Computed values

[SevenNet-l3i5 (machine-learned potential)] Sc2OS (R-3m): V/N = 14.0 Å3/atom